First-principles data

- adlayer of MeCp on Si-terminated HfSi(210) (axes b < c < a), 2.14 nm² cell: RPBE//rev-vdW-DF2 (remark: not checked against measurements; the surface itself rearranges) mean reaction energy per adsorbate for forming the adlayer from CH<sub>4</sub>(g) and H<sub>2</sub>(g), at 3.7 nm⁻² 7.67 eV
- Hf<sub>0.5</sub>Zr<sub>0.5</sub>O<sub>2</sub> + 3.12 at.% Zn (cation basis), orthorhombic Pbca, antipolar, with 1.56% of O sites empty to balance the dopant charge, clamped to the polar phase's (111) plane at -2% biaxial strain, in its own lowest orientation, one quasi-random Zr16Hf15ZnO63 cell: r2SCAN+rVV10 effective coordination of O atoms 3.4, average bond length of O 2.124 Å
- initially clean Al(110) with 4.4 F atoms added per nm², recoil ejection of AlF2 from the surface, kick along the outward normal to the group AlF2 as a whole, which has 2 Al-F bonds to the surface and whose Al lies 1.43 Å below the highest atom, 0.90 nm² cell at 0 K: DFT-r2SCAN (remark: this method missed its lab check on differences between elements' cohesive energies) rigid separation energy of neutral AlF<sub>2</sub> from the surface (no atoms relaxed) 4.45 eV
- amorphous In-Ga-Zn-O (In:Ga:Zn = 5:1:6), O atom (bonded to 1 In and 2 Zn; 2.08 Å from the defect) at an O vacancy (charge +2; the missing O was bonded to 1 In and 3 Zn; nearest metals Zn at 2.2 Å, In at 2.3 Å, Zn at 2.3 Å, Zn at 2.9 Å and Zn at 3.7 Å): LAK on r2SCAN geometries (remark: such values missed their lab check; a learned potential made the glass; includes a lasting rearrangement of the glass) ¹⁷O quadrupolar coupling constant C_Q 4.03 MHz
- cubic Mo<sub>3</sub>Al (space group Pm-3n), germanium diffusing by the vacancy mechanism, starting from Ge on Mo's site and a vacancy of Mo, whose lowest pair has Ge moved to Al's site: optB86b-vdW on r2SCAN geometries (remark: the same calculation in r2SCAN missed its lab check; an upper bound) Q at fixed vacancy concentration 1.64 eV
- 2D Si<sub>2</sub>STe (SnS prototype), top Si+S, bottom Si+Te, uniform polarization reversal at fixed lattice: DFT-PBEsol (remark: not checked against measurements; the gap closes away from the polar form, so it's sensitive to the k-mesh) polarization switching barrier 145.03 meV per 4-atom cell
- amorphous In-Ga-Zn oxide (In:Ga:Zn = 3:1:1), O atom (of those within 4 Å) whose 1s level changes most at an O vacancy (charge +2): HSE06 on r2SCAN geometries (remark: such values missed their lab check; a learned potential made the glass; some sites aren't minima in HSE06; some sites include a lasting rearrangement of the glass) average absolute ¹⁷O quadrupole coupling constant C_Q for 34 sites 3.72 MHz, ¹⁷O NMR quadrupolar coupling magnitude abs(C_Q), lowest of 34 sites 1.26 MHz, largest absolute ¹⁷O NQCC (C_Q) of 34 oxygen sites 7.18 MHz, 1σ variation over 34 sites in the unsigned ¹⁷O NMR quadrupolar coupling C_Q 1.52 MHz, ⟨abs(C_Q)⟩ of ¹⁷O over 5 sites bonded to 2 In, 1 Ga and 1 Zn 3.14 MHz
- Ni(CO)4 adsorbed on Ni/Si-terminated NiSi(111) precovered with 4.3 I per nm², 1.16 nm² cell: optB88-vdW//rev-vdW-DF2 (remark: the same calculation in rev-vdW-DF2 missed its lab check on clean surfaces) adsorbate binding energy (negative = attractive) -0.52 eV
- beta-Ga2O3 (space group C2/m), Li on Ga's site next to N on O's site, charge 0, spin 1/2, on the O site with 3 Ga at a mean 1.91 Å and the Ga site with 6 O at a mean 2.00 Å, about C1 symmetry, nucleus: N with 1 O at 1.36 Å and 2 Ga at 1.94 to 2.11 Å, part of the defect and with the most spin: PBEsol on HSE06 geometries a<sub>iso</sub>(¹⁴N) 23.8 MHz, ¹⁴N anisotropic hyperfine constant b (A∥ = a + 2b) 34.0 MHz, ¹⁴N nuclear quadrupole coupling constant -4.61 MHz, local spin population from Voronoi analysis 0.655 electrons
- polar tetragonal (P4mm) PbZr<sub>0.5</sub>Ti<sub>0.5</sub>O<sub>3</sub>(001) slab between the (001) faces of two short-circuited rhodium electrodes, 16 cation planes thick, ending in (Zr,Ti)O2 below and PbO above, ordered alloy, fcc Rh strained to fit the film, single domain: r2SCAN+rVV10 (remark: not checked against measurements) minor principal strain imposed on the electrode to fit the film (positive in tension) -6.0 %, principal strain ε<sub>max</sub> of the electrode constrained to the film lattice (negative if compressive) -6.0 %
- wurtzite ZnO with 4.17% Mn on the cation sublattice, stress-free, one quasi-random Zn46Mn2O48 cell, uniform polarization reversal through the layered hexagonal structure: DFT (LDA) (remark: not checked against measurements; a structure has almost no gap, so the k-mesh may be too coarse) energy barrier for polarization reversal 118.3 meV per formula unit, end-point energy difference of the switching path (final minus initial) at fixed dopant arrangement 0.0 meV per formula unit
- the reaction (CH3)3CNH2* → CH3C(CH2)(CH3)NH2* + H* on Mo(110) precovered with 2.3 (EtCp) per nm², 1.75 nm² cell: harmonic transition-state theory on RPBE//rev-vdW-DF2 (remark: any barrier to entering the layer is left out; may be too fast, as any rise to the separated fragments isn't counted) log10 of the reactive sticking coefficient at 300 °C, neglecting site blocking by the layer -20.0
- Langmuir–Hinshelwood step Co(tmeda)Cl<sub>2</sub>* + B* → Co(tmeda)Cl* + BCl* on Co(0001), tmeda: tetramethylethylenediamine: RPBE//rev-vdW-DF2 (remark: this method puts whole depositions too far uphill; a bond is so stretched that an adsorbate may be little more than its pieces; a pose with a barely broken bond is lower) reaction energy relative to isolated adsorbed species, without coadsorbate interactions -0.61 eV
- V_Si near the interface of Hf<sub>0.5</sub>Zr<sub>0.5</sub>O<sub>2</sub> over SiO<sub>2</sub> on Si(001), 7.2 Å into the Si from interface 1, the upper (001) face of Si against SiO2, at a site bonded to 4 Si: TASK (remark: one site in one model; one charge is only metastable; a nearby site is lower; a lower state of another sort isn't counted; the same calculation in HSE06 missed its lab check) (+2/+1) charge transition level above the Si VBM -0.41 eV
- reaction Ni(Me-amd)* → Ni(CH3NC(CH3)NCH2)* + H* on Al-terminated NiAl(100), Me-amd: N,N'-dimethylacetamidinate: rev-vdW-DF2 (remark: this method puts whole depositions too far uphill) reaction energy relative to isolated adsorbed species, without coadsorbate interactions -0.15 eV
- gallium zinc oxide (amorphous, 1 Ga per 2 Zn), O atom (bonded to 1 Ga and 2 Zn; to 1 Ga and 3 Zn without the defect; 3.22 Å from the defect) at an O vacancy holding two H (charge +2; as one H on metal and a hydroxyl; the missing O was bonded to 4 Zn; nearest metals Zn at 1.8 Å, Zn at 1.9 Å, Zn at 2.1 Å, Zn at 2.4 Å and Zn at 3.4 Å): HSE06 on r2SCAN geometries (remark: such values missed their lab check; a learned potential made the glass) ¹⁷O quadrupolar coupling constant C_Q 4.85 MHz
- hexagonal Re (space group P6<sub>3</sub>/mmc), calcium diffusing by the vacancy mechanism, on Re's site, paired with a vacancy of Re: PBEsol on r2SCAN geometries (remark: not checked against measurements) activation energy for migration in three dimensions 1.95 eV, highest transition-state energy among the impurity hops, referenced to the ground-state impurity–vacancy complex 0.01 eV
- amorphous In-Ga oxide (In:Ga = 1:5), Ga atom (bonded to 4 O; to 5 O without the defect; 2.04 Å from the defect) at an O vacancy (charge +2; the missing O was bonded to 3 Ga; nearest metals Ga at 2.0 Å, Ga at 2.0 Å, Ga at 2.3 Å, Ga at 2.8 Å and Ga at 3.0 Å): LAK on r2SCAN geometries (remark: such values missed their lab check; a learned potential made the glass) ⁷¹Ga quadrupolar coupling constant C_Q 16.9 MHz
- gaseous RhClI2: ωB97M-V//ωB97X-D3(BJ) (remark: a ground state's spin is unsure) ground-state multiplicity 1
- non-crystalline SiO<sub>2</sub> with 4.1 F atoms per square nanometre, ligand transfer F* + HI → I* + HF, which hands I to a top Si atom (originally bonded to 3 O and 1 F), 1.45 nm² cell: rev-vdW-DF2//r2SCAN+rVV10 (remark: r2SCAN+rVV10 missed its lab check on barriers; one patch of a glass that a learned potential made; the surface is metastable, as it has a lower form) E(TS) − E(adsorbed state) 1.82 eV, E<sub>TS</sub> relative to the separated reactants 1.62 eV, activation energy of the reverse reaction, measured from the adsorbed products 1.03 eV, overall activation energy with desorption included, taken as the largest climb from any state to a later one 1.82 eV
- near-interfacial oxygen vacancy in the HfSiO<sub>4</sub>/Si(001) system, 5.6 Å into the amorphous HfSiO4 from interface 1, the upper (001) face of Si against HfSiO4, at a site bonded to 1 Hf + 1 Si, Fermi level at the VBM of Si, against O2 molecules: DFT-r2SCAN (remark: one site in one model; not converged with the cell's size; a lower structure may be missing; not checked against measurements) formation energy (q = +2) 6.70 eV
- gaseous Al(NMe2)2, name: bis(dimethylamido)aluminium: G0W0@ωB97X-D3(BJ)//ωB97X-D3(BJ) (remark: not checked against measurements) E<sub>B</sub> of occupied level 13 (numbered from the HOMO, degenerate levels grouped) 16.3 eV, E<sub>B</sub> of occupied level 14 (numbered from the HOMO, degenerate levels grouped) 20.0 eV, E<sub>B</sub> of occupied level 15 (numbered from the HOMO, degenerate levels grouped) 22.7 eV, E<sub>B</sub> of occupied level 16 (numbered from the HOMO, degenerate levels grouped) 27.2 eV
- Nb at the Rh Σ11 (113) symmetric tilt GB with [1-10] tilt axis (fcc), one solute atom per 0.84 nm²: DFT-PBEsol (remark: the same calculation in r2SCAN missed its lab check) lowest segregation energy, referenced to a substitutional site in bulk Rh (negative values favour segregation) -0.06 eV
- phosphosilicate glass (PSG) with P:Si = 1:8 (Si<sub>32</sub>P<sub>4</sub>O<sub>74</sub> model), one Cl2 molecule, at one cell's bottleneck, in a ring of 9 Si, 1 P and 10 O atoms, centred 2.17 Å from the nearest atom of the undisturbed glass, closest contact Cl to O 2.72 Å, at the transition state: r2SCAN+rVV10 (remark: the glass is a bond-switching model) highest harmonic vibrational wavenumber of the guest in the rigid glass 550 cm-1, 2nd highest harmonic normal-mode frequency of the gas species with the glass network fixed 220 cm-1, 3rd highest harmonic vibrational wavenumber of the guest in the rigid glass 160 cm-1, 4th highest harmonic frequency of the guest (host atoms fixed) 130 cm-1, 5th highest harmonic frequency of the guest (host atoms fixed) 100 cm-1
- cubic BAs (space group F-43m), manganese diffusing interstitially, path: the lowest for long-range travel, charge +1: DFT-r2SCAN (remark: not checked against measurements) migration barrier 1.56 eV, activation volume for migration (positive when the barrier increases with pressure) 5.8 Å^3, dE_m/dε for in-plane biaxial strain, (001) plane (ε > 0 in tension, min. over orientations) -83 meV/%, maximum ∂E<sub>m</sub>/∂ε<sub>biax</sub> over orientations, (001) plane, tensile strain positive -74 meV/%, lowest (signed) strain coefficient of the migration energy among orientations, under uniaxial tension along [110] -121 meV/%, upper limit over orientations of the slope of hopping barrier versus tensile strain, uniaxial loading along [110] 39 meV/%
- hydroxylated anatase TiO2(001), with 4.7 terminal OH per nm², reaction O-H* + Si2Cl6 → O-Si(SiCl3)Cl2* + HCl (first ligand exchange; SiCl3 = trichlorosilyl), 1.28 nm² cell: ωB97M-V//r2SCAN+rVV10 (remark: r2SCAN+rVV10 missed its lab check on barriers; other bonds change too; the saddle may be that of another motion) forward barrier, highest climb from a minimum to a saddle point 0.52 eV, TS energy vs. separated reactants -0.20 eV, reverse barrier from an intermediate 0.49 eV
- gas-phase protolysis Sc(Me-amd)3 + HCl → Sc(Me-amd)2Cl + HMe-amd, HMe-amd: N,N'-dimethylacetamidine, Me-amd: N,N'-dimethylacetamidinate: PBE0-D3(BJ)//ωB97X-D3(BJ) (remark: the same calculation in ωB97M-V missed its lab check on transition metals' reaction enthalpies) reaction enthalpy ΔH<sub>r</sub> (298 K) -51.4 kJ mol⁻¹
- rocksalt-structured AlN with 16.7% of its cation sites taken by Be and 16.7% by Ti, stress-free, one quasi-random Al32Be8Ti8N48 cell: DFT (LDA) (remark: the same calculation in HSE06 missed its lab check) calculated VBM–CBM gap (counting any defect levels) 1.02 eV
- β-phase Si<sub>3</sub>N<sub>4</sub>(0001) at coverages of 6.0 NH<sub>2</sub> nm⁻² and 6.0 NH nm⁻², reaction N-H* + N-Al(NH2)2* → (N)2Al(NH2)* + NH3 (condensation; following N-H* + AlMe3 → N-AlMe2* + CH4 and then N-AlMe2* + NH3 → N-AlMe(NH2)* + CH4 and then N-AlMe(NH2)* + NH3 → N-Al(NH2)2* + CH4; the grafted Al is bonded to one N and two NH2 of the surface), 1.50 nm² cell: r2SCAN+rVV10 E<sub>HOMO</sub> − E<sub>vac</sub> of the slab before the reaction step -4.43 eV, slab LUMO energy relative to vacuum before the reaction step -0.80 eV, Δμ<sub>⊥</sub> per cell (TS minus unreacted surface, positive toward vacuum) 0.31 e Å
- WCl<sub>6</sub> at Si-terminated WSi<sub>2</sub>(112) (tetragonal polymorph) precovered by 4.8 CH<sub>3</sub> per nm², 1.24 nm² cell: optB88-vdW//rev-vdW-DF2 (remark: the same calculation in rev-vdW-DF2 missed its lab check on clean surfaces; includes a transfer of charge that depends on the cell, and is probably overstated) adsorbate binding energy (negative = attractive) -1.17 eV
- the reactant complex of the gas-phase abstraction Pt(CH3)2(cod) + NH2 → Pt(cyclo[CH2CH2CHCHCH2CHCHCH])(CH3)2 + NH3, doublet; cod: 1,5-cyclooctadiene: PW6B95-D3(BJ)//ωB97X-D3(BJ) (remark: not checked against measurements) enthalpy at 298 K with respect to the infinitely separated reactants -33.7 kJ mol⁻¹
- bare a-InGaZnO<sub>4</sub>, C atom (in C5HF6O2; bonded to O and 2 C; one of 2 alike) of reacted hexafluoroacetylacetone (enol) (split into C5HF6O2 (on In and Zn) and H (on O)), coverage 0.86 per nm²: PBEsol ΔSCF on r2SCAN+rVV10 geometries (remark: not checked against measurements; one small patch, and a learned potential made the glass; other products may be lower; less sure, as electrons probably drifted into a level that the hole pulls down) core-level C 1s binding-energy shift (relative to C bonded to O and 2 C in gaseous Hhfac, a mean over 2 such atoms) -1.13 eV